MACE-MPA-0 (machine-learned potential) gives Br2 Hf1 Se1 (No. 160) a formation energy from the elements of -0.86 eV/atom.
PET-OMat-S (machine-learned potential) gives Ba3In2O6 (I4/mmm) (-2.4% biaxial strain in the (001) plane, other dimensions held) a strain energy of 15.62 meV per atom and an average in-plane normal stress (+ tensile, − compressive) of -6.137 GPa.
rVV10 gives Mo1 Re1 Se6 Ti1 (No. 156) a N(E) within ~0.2 eV of EF of 0.495 states/eV per atom and a maximum site-projected spin moment of 0.269 μ_B.
SevenNet-0 (machine-learned potential) predicts that SnSb3 (Pmm2) has a formation energy from the elements of 0.01 eV/atom.
r2SCAN+rVV10 gives Bi2 Ge2 S5 (No. 164) ((0001) biaxial strain, ε∥ = +2.4%, ε⊥ = 0) a threshold energy for strong absorption (10 per micrometer) of 1.604 eV, a reflectance at 589 nm of 48.96 %, a refractive index at a wavelength of 589 nm of 5.024, an Im(ñ) at 589 nm of 1.756, a refractive index at a wavelength of 193 nm of 0.829 and an Im(ñ) at 193 nm of 1.681.
MS0 gives Au4 Pd1 (No. 71) (remark: doubtful: it includes the strain energy of another functional's geometry) a formation energy from the elements of -0.05 eV/atom.
TASK gives Ga1 In2 N3 (No. 44) a conduction-band effective mass of 0.09 m0.
sX-LDA gives Ba3FeSn2O9 (P-3m1) a total magnetic moment per atom of 0.27 μ_B/atom.